DFT results

According to RPBE//rev-vdW-DF2, the reaction CCHCHC* → 2 CHC* on Ir(100) has a reaction barrier measured from the adsorbed reactant of 1.37 eV.
At the RPBE//rev-vdW-DF2 level, the reaction CH3CH2I* → CH3CHI* + H* on Mo(110) precovered with 5.3 Br per nm² (1.12 nm² cell) (remark: an adsorbed state may be short-lived; the layer rearranges into a higher form than its reference, and a lower one may exist; the path may rise further; only an estimate, as no saddle converged; further bonds break past the saddle; the top lies below the separated reactants or products) shows an ETS − E(separately adsorbed products) of -1.49 eV.